formula  method  remark  n-type Schottky barrier height [eV]  p-type Schottky barrier height [eV]
film of PtCoO₂(011̄2) on BeS(110)  r2SCAN+rVV10 with HSE06 band edges  this method failed a lab check: a barrier's change between two metals on one substrate  2.10  1.98
SrSi contact on Si(001), with segregated F  r2SCAN with HSE06 band edges  this method failed its lab check  0.56  0.56
Pt₂Si contact on Si(001), with segregated In  r2SCAN with HSE06 band edges  this method failed its lab check  0.59  0.53
MoSi₂ contact on Si(110), with segregated Sb  r2SCAN with HSE06 band edges  this method failed its lab check  0.31  0.81
film of Ti₅Te₄(110) on Gd₂O₃(110)  r2SCAN+rVV10 with HSE06 band edges  this method failed a lab check: a barrier's change between two metals on one substrate; 4f levels left out  1.23  4.16
film of CuAl₂(211) on SrIn₂O₄(100)  r2SCAN+rVV10 with HSE06 band edges  this method failed a lab check: a barrier's change between two metals on one substrate  0.09  3.40
film of AlB2-type YSi₂(101̄0) on RuP₂(101)  r2SCAN+rVV10 with HSE06 band edges  this method failed a lab check: a barrier's change between two metals on one substrate  0.46  0.59
film of Nb(100) on Ba₄As₂O(001)  r2SCAN+rVV10 with HSE06 band edges  this method failed a lab check: a barrier's change between two metals on one substrate  -0.06  1.20